Calculations on Cs2NaYI6 (Fm-3m) with HSE06+D3 yield an E_f of -1.65 eV per atom. With r²SCAN, we obtain for CoRh (Pm-3m) an E_f of -0.01 eV per atom. Calculations on ZnGaSbTe (P1) with r2SCAN+rVV10 yield an E_f of -0.33 eV per atom. With r2SCAN+U, we obtain for Sr3V2O8 (R-3m) an E_f of -3.06 eV per atom. With r2SCAN+rVV10, we obtain for Au4OF2 (I-42d) an E_f of -0.29 eV per atom. Calculations on Cs4BeP2 (R-3m) with r2SCAN+rVV10 yield an E_f of -0.53 eV per atom. With r²SCAN, we obtain for ZnCoGeS4 (I-42m) an E_f of -0.58 eV per atom. With HSEsol, we obtain for RbTlSe2 (I4/mcm) an E_f of -0.75 eV per atom. Calculations on Ra2FeRuO6 (P63mc) with r2SCAN+U yield an E_f of -2.19 eV per atom. With r²SCAN, we obtain for Li3La3HgTl2 (P-62m) an E_f of -0.40 eV per atom. Calculations on Ta4Fe7Si6 (Im-3m) with GGA-PBE yield an E_f of -0.51 eV per atom. With r²SCAN, we obtain for U5As2S3 (R-3m) an E_f of -1.52 eV per atom. With r2SCAN+rVV10, we obtain for B2P3 (Cmc21) an E_f of -0.37 eV per atom. Calculations on Mg2Ag (I4/mcm) with r²SCAN yield an E_f of -0.13 eV per atom. Calculations on CaScPd6Ge (P21/m) with r²SCAN yield an E_f of -0.77 eV per atom. With HSE, we obtain for La2AuO2F3 (C2/m) an E_f of -3.27 eV per atom.